[r²SCAN] Ag7Cu [Fm-3m]: a = 8.101 Å
[r²SCAN] Ba5O15Ta4 [P-3m1], substitutional Au on the Ta site (3-fold site), 1 in 4: a = 5.783 Å, c = 11.89 Å, avg. dopant–NN distance (3 neighbors) = 1.944 Å, lattice volume change on a per-atom basis = -0.202 %